DFT results

r2SCAN+SOC gives luzonite Cu$_3$AsS$_4$ an average DOS within approximately ±0.4 eV of the Fermi level of 0.182 states/eV per atom.

HSEsol gives rhenium at the molybdenum position in rhombohedral Nb$_3$Mo$_3$AgAl in R3 (8.33% Re-doped) an average DOS within approximately ±0.4 eV of the Fermi level of 0.721 states/eV per atom.

OFR2 predicts that germanium at the gallium position in hexagonal Hf$_5$GaSb$_3$ in P6$_3$/mcm (1-in-4 replacement) has an average DOS within approximately ±0.4 eV of the Fermi level of 0.415 states/eV per atom.

DFT-r2SCAN predicts that antimony at the tungsten position in cubic Fr$_2$WF$_6$ in Fm$\bar{3}$m (1-in-4 replacement) has an average DOS within approximately ±0.4 eV of the Fermi level of 0.701 states/eV per atom.

vdW-DF2 predicts that iridium at the cobalt position in tetragonal Y$_2$Ru$_3$CoSi$_4$ in P$\bar{4}$m2 (1-in-4 replacement) has an average DOS within approximately ±0.4 eV of the Fermi level of 0.477 states/eV per atom.

DFT-PBEsol gives O substituting for N in Y2PtN2 in I4/mmm (1 in 10) an average DOS within approximately ±0.4 eV of the Fermi level of 0.173 states/eV per atom.

DFT-r2SCAN gives monoclinic Co$_7$Ni$_2$AgCu$_2$ in Cm an average DOS within approximately ±0.4 eV of the Fermi level of 0.801 states/eV per atom, a spin polarisation in the vicinity of the Fermi level of -65.30 % and a maximum local spin moment of 2.021 Bohr magnetons.

optB88-vdW predicts that gold at the palladium position in orthorhombic Ca$_2$PtPdSn$_4$ in Amm2 (1-in-4 replacement) has an average DOS within approximately ±0.4 eV of the Fermi level of 0.347 states/eV per atom.

DFT-r2SCAN predicts that monoclinic ordered Ta$_{0.25}$Nb$_{0.75}$Mo in P2/m has an average DOS within approximately ±0.4 eV of the Fermi level of 0.720 states/eV per atom, an arithmetic mean of the Voigt and Reuss shear moduli of 73.19 GPa, an aggregate Young's modulus Y (VRH) of 198.2 GPa, a Poisson's ratio (Voigt–Reuss–Hill average) of 0.354, a longitudinal sound velocity v$_l$ (polycrystalline) of 5.554 km/s and an isotropic aggregate V$_S$ of 2.640 km/s.

DFT-HSE06 predicts that Ta4NbC4 in I4/m has an average DOS within approximately ±0.4 eV of the Fermi level of 0.275 states/eV per atom.

HISS predicts that platinum at the gold position (8-fold site) in rhombohedral Mg$_4$Au$_3$Bi in R$\bar{3}$m (16.7% Pt-doped) has an average DOS within approximately ±0.4 eV of the Fermi level of 0.246 states/eV per atom.

SOGGA predicts that orthorhombic BaMg$_2$AgIn in Fmm2 has an average DOS within approximately ±0.4 eV of the Fermi level of 0.718 states/eV per atom.

DFT-HSE06 gives the neutral strontium vacancy in orthorhombic ordered Sr$_{0.25}$Ca$_{0.75}$Ag in Pmm2 (32-atom host supercell) an average DOS within approximately ±0.4 eV of the Fermi level of 0.457 states/eV per atom.

DFT-HSE06 gives neutral antisite germanium on the gallium sublattice in tetragonal LaZn$_2$GaGe in P4/nmm (40-atom host supercell) an average DOS within approximately ±0.4 eV of the Fermi level of 0.196 states/eV per atom.

DFT-r2SCAN predicts that Cd substituting for Al (site 2 of 4) in Mo3Al8 in C2/m (1 in 24) has an average DOS within approximately ±0.4 eV of the Fermi level of 0.258 states/eV per atom.

vdW-DF-cx predicts that iridium at the cobalt position (site 1 of 7) in trigonal Rh$_5$Co$_7$ in P3m1 (14.3% Ir-doped) has an average DOS within approximately ±0.4 eV of the Fermi level of 1.273 states/eV per atom, a spin polarisation in the vicinity of the Fermi level of -8.63 %, a total spin magnetic moment of the cell of 11.34 Bohr magnetons and a maximum local spin moment of 1.767 Bohr magnetons.